Q: What does r2SCAN+rVV10 give for layered hexagonal phase of GaN containing calcium at 25% and niobium at 12.5% of the cation sites, constrained to stay flat (fully relaxed Ga30Ca12Nb6N48 supercell, one special quasi-random structure)?
A: The effective coordination number of N is 3.7 and the d_mean(N), bond length is 2.038 Å.

Task: estimate the r2SCAN+rVV10 result for layered hexagonal phase of GaN containing beryllium at 12.5% and germanium at 12.5% of the cation sites, constrained to stay flat (fully relaxed Ga36Be6Ge6N48 supercell, one special quasi-random structure).
Answer: effective coordination number of N 3.3 and d_mean(N), bond length 1.881 Å

Task: estimate the r2SCAN+rVV10 result for layered hexagonal (held flat) GaN with Mg on 25% of the cation sites and Sn on 25% of the cation sites (stress-free, one quasi-random Ga24Mg12Sn12N48 cell).
Answer: effective coordination number of N 4.0 and d_mean(N), bond length 2.040 Å

Q: What does r2SCAN+rVV10 give for layered hexagonal phase of GaN containing zinc at 8.33% and zirconium at 8.33% of the cation sites, constrained to stay flat (wz (0001) in-plane lattice, ε∥ = 0%, 1 SQS, Ga40Zn4Zr4N48)?
A: The effective coordination number of N is 3.1 and the d_mean(N), bond length is 1.875 Å.

Q: What does r2SCAN+rVV10 give for layered hexagonal phase of GaN containing magnesium at 4.17% and tin at 4.17% of the cation sites, constrained to stay flat (fully relaxed Ga44Mg2Sn2N48 supercell, one special quasi-random structure)?
A: The effective coordination number of N is 3.6 and the d_mean(N), bond length is 1.950 Å.

Q: What does r2SCAN+rVV10 give for layered hexagonal (held flat) GaN with Be on 25% of the cation sites and Si on 25% of the cation sites (stress-free, one quasi-random Ga24Be12Si12N48 cell)?
A: The effective coordination number of N is 3.2 and the d_mean(N), bond length is 1.803 Å.